orthorhombic InNbTe₂O₈ [Pca2₁] | r2SCAN | refractive indices for light polarised (along a): 2.245 | refractive indices for light polarised (along b): 2.134 | refractive indices for light polarised (along c): 2.231